Calculated properties

Compound; Space group; System; Theory; Calculated band gap [eV]
monoclinic K₂YBiS₄; P2/m; -; DFT (PBEsol); 2.1
tetragonal AgCu; P4/mmm; [100] axis strained uniaxially by -2%; MN12-SX; 0.0
MgMnSe2; P-4m2; -; GW (G₀W₀@r2SCAN); 2.7
tetragonal MgNa₂SnS₄; P-42m; -; evGW@r2SCAN; 4.2
fct iron platinum; -; -; HSE03; 0.0
cubic CsHg; Pm-3m; -; optB88-vdW; 0.0
monoclinic Ba₂SrWO₆; C2/m; (010) in-plane biaxial strain of +2.25%; HSE06 hybrid DFT; 4.3
hexagonal WNi₇; P-6m2; [1-100] axis strained uniaxially by -1.5%; PBEsol+DMFT; 0.0